At the DFT-PBEsol level, the (111) surface of In$_{2}$Sc$_{6}$O (space group Fm$\bar{3}$m) (20.5-Å-thick slab) shows a DOS within ~0.2 eV of E$_{F}$ of 1.150 states/eV per atom.